Computed values

When F on O's site in amorphous InGaZnO4 of low density (5.24 g/cm³) (at an O site originally bonded to Ga at 1.82 Å, Ga at 1.89 Å, Zn at 2.03 Å) is calculated with r²SCAN (remark: a learned potential made the glass; not checked against measurements; one site in one model; includes a lasting rearrangement of the glass), the charge-state transition level (+/-) under the CBM is -0.71 eV. We ran r²SCAN+rVV10 on a rearranged form of fluorinated monoclinic ZrO2(-111), with F, after adsorbing 6.0 HF per nm² (1.33 nm² cell) (remark: a rebuilt layer, which a real surface needn't reach; from a provisional projection) and found that its baseline mean ICOHP per surviving O–Zr back bond, prior to modification, surface O that goes on to bond 1 added H is -4.75 eV and its final-state average ICOHP of the unbroken back bonds to Zr of surface O atoms having 1 added H neighbors is -3.80 eV. When Heusler ScPd<sub>2</sub>Sn (Fm-3m, no. 225) (r2SCAN structure) is calculated with LAK + Boltzmann transport with a constant mean free path (remark: the same calculation in r2SCAN missed its lab check), the low-field Hall coefficient R<sub>0</sub> at T = 295 K is 3.78 ×10⁻¹⁰ m³/C. We ran PBEsol on rescaled r²SCAN geometries on F<sub>i</sub> diffusion in tungsten mononitride (Pm-3m, no. 221) (at rest F takes a site of N and pushes that atom out) (remark: not checked against measurements; the lowest interstitial has a host atom off its site, which may take a high barrier to reach; in the undisturbed crystal it would dissolve less, bind to vacancies much more strongly and perhaps move faster; a lower path may have been missed; reaching this path from the most stable site may cost more) and found that its migration energy for three-dimensional diffusion excluding zero-point energy is 4.39 eV and its migration energy E<sub>m</sub> for three-dimensional diffusion including r2SCAN ZPE is 4.41 eV. When Cu_3 on TiN(111) whose next N layer is fully replaced by O (lowest flat-lying form) is calculated with r²SCAN+rVV10 (remark: an idealized termination), the shortest Cu-Cu bond length in the cluster is 2.31 Å, the shortest interatomic distance to O in the surface is 1.92 Å, the Bader net charge on the supported cluster (positive = electron-deficient) is 0.98 e, the sum of the Hirshfeld spin moments of the cluster atoms is 0.0 μB and the cluster–substrate binding energy excluding the relaxation of the detached cluster (positive = bound) is 3.42 eV. We ran RPBE//rev-vdW-DF2 on the reaction Mo(CH3C(O)CC(CH3)O)(acac)2* → Mo(acac)2* + CH3C(O)CC(CH3)O* on Mo(110) (acac: acetylacetonate) and found that its intrinsic activation energy of the surface step, from the adsorbed reactant is 0.83 eV. When an interstitial titanium atom (Ti<sub>i</sub>) in cuprite copper(I) oxide is calculated with r²SCAN (remark: the spin is unsure; a lower state may be missing), the no. of unpaired electrons for defect charge +3 is 1, the no. of unpaired electrons for defect charge +2 is 0.0 and the on-site magnetic moment of Ti in the +3 charge state, integrated over the PAW sphere is 0.46 μB. We ran HSE06 on r²SCAN+rVV10 geometries on HfO<sub>2</sub>:Al (Pca2₁, Al on 12.5% of cation sites, 3.12% of O sites vacant for charge balance), dopants filling adjacent (010) cation planes in turn (stress-free, Hf28Al4O62 cell, uniform polarization reversal with oxygen crossing the cation planes, through Pbcm) (remark: not checked against measurements) and found that its polarization reversal barrier is 210.2 meV per formula unit.